Calculated properties

| formula | system | functional | remark | result |
|---|---|---|---|---|
| (0001) face of beta-Si3N4 bearing 6.0 NH2 and 6.0 NH species per square nanometre | Cl atom (bonded to Ge; Cl-Ge 2.37 Å; one of 2 alike) of intact adsorbed GeCl4, coverage 0.67 per nm² | r²SCAN ΔSCF on r²SCAN+rVV10 geometries | not checked against measurements; a bond of the surface opens | core-level Cl 2p3/2 binding-energy shift (relative to Cl bonded to Ge in gaseous GeCl4) -4.94 eV; initial-state part of the Cl 2p3/2 shift (relative to Cl bonded to Ge in gaseous GeCl4) -3.67 eV; final-state (screening) part of the Cl 2p3/2 shift (relative to Cl bonded to Ge in gaseous GeCl4) -1.27 eV |
| (101) surface of α-cristobalite SiO2 with a single-silanol density of 4.9 nm⁻² | Cl atom (bonded to Mo; one of 4 alike) of intact adsorbed MoOCl4, coverage 0.61 per nm² | HSE06 ΔSCF on r²SCAN+rVV10 geometries | not checked against measurements | core-level Cl 2p3/2 binding-energy shift (relative to Cl bonded to Mo in gaseous MoOCl4) -1.06 eV |
| 0.25 ML O(hcp)/Ru(0001)-(2×2) | Cl atom (in Cl3MoO; bonded to Mo) of reacted MoOCl4 (split into Cl3MoO (on O and Ru) and Cl (on Ru)), coverage 0.99 per nm² | RPBE ΔSCF on r²SCAN+rVV10 geometries | not checked against measurements; other products may be lower | core-level Cl 2p3/2 binding-energy shift (relative to Cl bonded to Mo in gaseous MoOCl4, after adding the adsorbate-free surface's work function) -3.11 eV |
| bare m-ZrO2(-111) surface | Cl atom (in Cl4Si2; bonded to Si; Cl-Si 2.05 Å) of reacted Si2Cl6 (split into Cl4Si2 (on O and Zr) and 2 × Cl (on Zr)), coverage 0.75 per nm² | PBEsol ΔSCF on r²SCAN+rVV10 geometries | not checked against measurements; other products may be lower | core-level Cl 2p3/2 binding-energy shift (relative to Cl bonded to Si in gaseous Si2Cl6) -0.79 eV |